Calculated properties

Fe<sub>9</sub>Sn<sub>2</sub>Si in Immm | DFT-PBEsol | ΔH<sub>mix</sub> relative to Fe<sub>3</sub>Sn (Fm-3m) and Fe<sub>3</sub>Si (Fm-3m) 14.68 meV atom⁻¹ | Poisson's ratio (Hill) 0.365 | aggregate compressional wave velocity V<sub>P</sub> 5.194 km s⁻¹ | shear sound speed (polycrystalline) 2.398 km s⁻¹ | Debye temperature (elastic) 349.6 K